Simulation summary

## α-cristobalite SiO2(101) with 4.9 single silanols per nm², band of the O-H stretch of weakly hydrogen-bonded OH bonded to Si (the lower in wavenumber of 2 such; 3 modes per cell) at the reacting site before the step O-SiMe3* + WF6 → O-WF5* + SiMe3F (earlier: SiMe3(NMe2) binds at O-H and loses NMe2 as HNMe2), 1.6 nm² cell
rev-vdW-DF2 results
remark: not checked against measurements
IR band intensity per simulation cell (electric field along the surface normal): 44 km/mol

## amorphous InGaZnO4 surface carrying 6.9 × 10¹⁴ OH/cm², band of the O-H stretch of hydrogen-bonded OH bonded to Ga and In (one mode per cell) at the reacting site before the step O-MoO2Cl* + H2O → O-MoO2(OH)* + HCl (earlier: MoO2Cl2 binds at O-H and loses Cl as HCl), 1.2 nm² surface cell
DFT (PBEsol) results
remark: not checked against measurements; one small patch, and a learned potential made the glass
IR band intensity per simulation cell (electric field along the surface normal): 110 km/mol

## Si(100)-(2×1)-H phase with all dimers doubly occupied as H–Si–Si–H, band of the C-C stretch of CH bonded to two C (mixed with the bend of CH bonded to two C; the highest in wavenumber of 3 such; one mode per cell) at the reacting site after the step Si-H* + CoCp2 → Si-C5H5* + CoH(C5H5), 1.2 nm² surface cell
DFT (PBEsol) results
remark: not checked against measurements; the product may have lower forms; rough, from few k-points
infrared band strength per cell, summed over the two in-plane axes: 3.2 km/mol